| compound | case | theory | remark | binding energy of occupied level 1, counted from the highest, with levels of like energy grouped [eV] | binding energy of occupied level 2, counted from the highest, with levels of like energy grouped [eV] | binding energy of occupied level 3, counted from the highest, with levels of like energy grouped [eV] | binding energy of occupied level 4, counted from the highest, with levels of like energy grouped [eV] | binding energy of occupied level 5, counted from the highest, with levels of like energy grouped [eV] | binding energy of occupied level 6, counted from the highest, with levels of like energy grouped [eV] |
|---|---|---|---|---|---|---|---|---|---|
| gaseous Au(C2H4) | name: (ethylene)gold | G0W0@ωB97X-D3(BJ)//ωB97X-D3(BJ) | not checked against measurements | 6.9 | 9.6 | 9.9 | 10.2 | 10.5 | 10.6 |